crystal, symmetry, system, method, remark, result
α-cristobalite SiO2(101) with 4.9 single silanols per nm², -, "etch step (*NH)SiF3 + H2O(g) → *NH2 + SiF3(OH)(g) (H2O breaking the last Si-N back bond), 1.63 nm² cell", rev-vdW-DF2//r2SCAN+rVV10, not checked against measurements, "adsorption energy before reaction (negative if bound) -0.74 eV; reaction energy (from the separated reactants to the separated products) -0.11 eV; reaction energy (from the separated reactants to the separated products, at the best site found) -0.34 eV; reaction energy (from the separated reactants to the adsorbed products, before desorption) -1.09 eV"
gas-phase dissociative ionization e⁻ + MgH(OiPr) → MgH⁺ + OiPr + 2 e⁻, -, -, ωB97M-V//ωB97X-D3(BJ), not checked against measurements, thermochemical threshold energy at 0 K 11.09 eV
Cl at the Σ7 (321)[-111] symmetric tilt grain boundary in bcc Mo, -, "substituting for Mo 1.6 Å from the boundary plane, one solute atom per 0.93 nm²", r2SCAN meta-GGA, this method missed its lab check, segregation energy from a substitutional site in bulk Mo (negative if bound) -1.70 eV
wurtzite GaN with Zn on 8.33% of the cation sites and O on 8.33% of the anion sites, -, "stress-free, one quasi-random Ga44Zn4N44O4 cell", DFT-LDA, not checked against measurements, electromechanical coupling kt² 1.8 %
Mn_Sc at the Σ5 (210)[001] STGB in L1₂ Al₃Sc, -, solute coverage of one atom per 1.12 nm², r2SCAN meta-GGA, not checked against measurements, segregation energy from a substitutional site in bulk Al3Sc (negative if bound) (most stable site) -0.33 eV
gas-phase reaction Y(OMe)3 → Y(OMe)2 + OMe, -, -, PBE0-D3(BJ), -, Y-O distance to the leaving ligand in the reactant 2.025 Å; total Wiberg-Mayer bond order to the leaving ligand 0.88; relaxed force constant of the bond that breaks 292 N/m; Bader charge on the leaving ligand in the reactant -0.75 e; electronic dissociation energy to unrelaxed fragments 454 kJ/mol
low-density amorphous InGaZnO₄ (4.75 g/cm³), -, "O atom (bonded to 1 In and 2 Zn; 2.72 Å from the defect) at an O vacancy holding one H (charge +1; as H on metal; the missing O was bonded to 3 In; nearest metals In at 2.2 Å, In at 2.2 Å, In at 3.0 Å, Zn at 3.2 Å and In at 3.7 Å)", r2SCAN meta-GGA, "not checked against measurements; a learned potential made the glass; without the cell's charged background, about 0.2 eV higher per unit of positive charge; with the core hole its sign may differ", initial-state O 1s binding-energy shift (relative to its element's mean in the defect-free film) -0.07 eV; initial-state O 1s binding-energy shift (relative to the same atom without the defect) 0.17 eV
native copper oxide modeled as Cu₂O(100) with 5.6 bridging OH nm⁻², -, "reaction O-H* + Hf(OiPr)4 → O-Hf(OiPr)3* + iPrOH (Hf(OiPr)4 = tetraisopropoxohafnium), cell footprint 1.43 nm², gas pressure set to 10 Pa", transition-state theory on r2SCAN+rVV10, this method missed its lab check on sticking probabilities; crowded by its periodic images; includes a rearrangement of the surface, Arrhenius activation energy of the reaction from the adsorbed state (250 °C) 0.23 eV; log10 of the prefactor of the reaction from the adsorbed state in s⁻¹ (250 °C) 14.2; log10 of the rate constant of the reaction from the adsorbed state in s⁻¹ (250 °C) 12.0
corundum (Al₂O₃), -, "carbon on the aluminum site (C(Al)), charge 0, spin 1/2, about C3 symmetry, nucleus: Al with 6 O at 1.76 to 2.19 Å, 2.95 Å from the atom with the most spin, mean of 3 alike", HSE06 hybrid DFT, -, net spin on the atom (in its Voronoi cell) 0.003 electrons; net s spin on the atom (in its PAW sphere) 0.001 electrons; net p spin on the atom (in its PAW sphere) 0.001 electrons
amorphous HfO₂ surface bearing 6.7 OH groups per nm², -, "reaction O-H* + Hf(MeCp)2Me2 → O-Hf(MeCp)2Me* + CH4 (Hf(MeCp)2Me2 = dimethylbis(methylcyclopentadienyl)hafnium) at a full inhibitor layer of butanethiol (bound by BuSH + OH* → C4H9S* + H2O; 3.3 per nm²), cell footprint 1.19 nm², gas pressure set to 10 Pa", transition-state theory on HSE06-D3(BJ)//r2SCAN+rVV10, "not checked against measurements; a surface atom is drawn up, over an unknown barrier; an unconfirmed saddle; one patch of a glass that a learned potential made; with estimated vibrations", log10 of the rate constant of the reaction from the adsorbed state in s⁻¹ (250 °C) -9.4
amorphous InGaZnO_x (In/Ga/Zn molar ratio 2/2/1), -, "O atom (bonded to 3 In at 2.02 to 2.15 Å), quenched structure 8, no defects", r2SCAN meta-GGA, such values missed their lab check; a learned potential made the glass, quadrupole coupling C_Q of ¹⁷O 7.11 MHz; field-gradient asymmetry η 0.32
BaAl2Si2, Pnma, "r2SCAN structure, axes b < a < c", r2SCAN with spin–orbit coupling + Boltzmann transport with a constant mean free path, "not checked against measurements; its Fermi surface is small, so slight doping could change this greatly", "transverse orbital magnetoresistance Δρ/ρ (averaged over three axes, with field times mean free path at 100 T nm) 3.8 %; transverse orbital magnetoresistance Δρ/ρ (averaged over three axes, with field times mean free path at 1000 T nm) 200 %; longitudinal orbital magnetoresistance Δρ/ρ (averaged over three axes, with field times mean free path at 100 T nm) 0.70 %; longitudinal orbital magnetoresistance Δρ/ρ (averaged over three axes, with field times mean free path at 1000 T nm) 9.6 %"
amorphous Si₃N₄ with 4.3 NH₂ and 4.3 NH per 100 Å² of surface, -, "reaction N-H* + MoO2Cl2 → N-MoO2Cl* + HCl at a full inhibitor layer of CF3C2H4SH (bound by CF3C2H4SH + NH2* → C3H4SF3* + NH3; 3.4 per nm²), 1.16 nm² supercell", HSE06-D3(BJ)//r2SCAN+rVV10, not checked against measurements; its edge-sharing tetrahedra may be unusually reactive; one patch of a glass that a learned potential made; the separated products may be too high; the slab has a lower form, reaction energy (from the separated reactants to the separated products) 0.75 eV
Si, -, "vacancy–hydrogen complex (Va(Si)–Hᵢ), charge 0, spin 1/2, about Cs symmetry, nucleus: Si with 4 Si at 2.36 Å, 3.8 Å from the atom with the most spin", PBEsol on HSE06 geometries, -, net spin on the atom (in its Voronoi cell) 0.036 electrons
Al₆Re, "Cmcm, no. 63", vacant rhenium site (Va(Re)), r2SCAN + transition-state theory with r2SCAN vibrations, this method missed its lab check on diffusion in compounds; a lower path may exist; may not be converged with the cell's size, log10 of the defect's own diffusion coefficient in cm²/s at 300 °C (along b) -37.2
La-doped HfO2/SiO2 on Si(001), -, O atom (bonded to 3 Hf at 2.04 to 2.18 Å; 0.9 Å into the amorphous HfO2 from the SiO2/HfO2 interface nearest the channel's upper face) in a stack, r2SCAN ΔSCF on HSE06 geometries, atoms' shifts narrowly missed their lab check; one small model of the interface; includes this model's interface dipole, core-level O 1s binding-energy shift (relative to the mean line inside the amorphous SiO2 on the channel's upper face) -1.81 eV
bare Ru(0001), -, "reaction [CH3O3S]* + HfCp(NMe2)3 → NMe2* + [CH3O3S]Hf(C5H5)(NMe2)2* (HfCp(NMe2)3 = (cyclopentadienyl)tris(dimethylamido)hafnium) at a full inhibitor layer of methanesulfonic acid (bound by MeSO3H → CH3SO3* + ½ H2; 5.7 per nm²), 1.57 nm² cell, gas at 10 Pa", transition-state theory on r2SCAN+rVV10, "not checked against measurements; from a constrained structure, not a true saddle; with estimated vibrations", log10 of the prefactor of the reaction from the adsorbed state in s⁻¹ (250 °C) 8.4; log10 of the rate constant of the reaction from the adsorbed state in s⁻¹ (250 °C) -54.2
gaseous ZrH2, -, name: zirconium dihydride, PBE0-D3(BJ)//ωB97X-D3(BJ), "the singlet is spin-contaminated, so the true gap is probably about twice this", electronic energy of the singlet relative to the triplet 0.15 eV
an isolated pair of neutral Sn and Ba atoms, -, "lowest electronic state found, head-on collision, by centre-of-mass energy", scalar-relativistic LDA, not checked against measurements, distance of closest approach (at 1 eV) 2.252 Å; distance of closest approach (at 3 eV) 2.114 Å; distance of closest approach (at 10 eV) 1.881 Å; distance of closest approach (at 30 eV) 1.611 Å; distance of closest approach (at 100 eV) 1.284 Å; distance of closest approach (at 300 eV) 1.007 Å
P incorporated on the Si sublattice where Si-terminated CoSi₂(111) meets Ti(0001) in a coincidence lattice, -, "1 solute per 0.86 nm², 7:12 surface unit cell match, twist angle 10.9°, Ti strain -2.2% and -2.2%", RPBE, "not checked against measurements; an idealized interface, with no sites tried inside the Ti; the partner has distorted; the interface was relaxed in a higher electronic state", segregation energy from a substitutional site in bulk CoSi2 (negative if bound) (most stable site) -0.63 eV
the gas-phase dissociative electron attachment e⁻ + MoBr2(CO)2 → MoBr2(CO)⁻ + CO, -, -, CCSD(T)//ωB97X-D3(BJ), not checked against measurements, thermochemical threshold energy at 0 K -0.92 eV
H₃O⁺-mediated hydrolysis of the Si–N bond of the SiO_xN_y model cluster Si(OSiH₃)(NH₂)₂-NHSiH₃ in water, -, "extra explicit waters: 3, etchant: 1 M, mechanism: associative", ωB97M-V/C-PCM//B3LYP-D4, "this method missed its lab check; probably overstates the barrier, as another protonated group would leave first; ωB97M-V's Si-N barriers are far below those from measured etch rates", "Gibbs energy barrier at 25 °C (largest rise from the reactants or any minimum reached first) 58.7 kJ/mol; log10 of the Eyring rate per bond in s⁻¹ (25 °C, 1 mol/L of etchant) 2.5"
"atomic Cl adsorbed on bare TiN(111), ending in Ti", -, coverage of 1.08 nm⁻², RPBE, the same calculation in r2SCAN+rVV10 missed its lab check; the slab's magnetism is unchecked, adsorption energy (negative if bound) -4.75 eV; adsorption energy (against half a free Cl2 molecule) -3.46 eV
porous OSG (SiCOH) with CH3/Si = 2/3 (Si₂₇C₁₈O₄₅H₅₄ cell), -, "one CO2 molecule, at one supercell's bottleneck, with a closest C–H contact of 2.75 Å and its centre 2.64 Å from the nearest atom of the empty host", rev-vdW-DF2 on r2SCAN+rVV10 geometries, "not checked against measurements; the glass is a bond-switching model; one of the path's saddles is unconfirmed, so the barrier may be too low; a lower path may be missing", "barrier to permeation (highest point of the easiest path through the glass, relative to the free gas) -0.16 eV; barrier to diffusion (highest point of the easiest path through the glass, relative to the lowest site) 0.16 eV"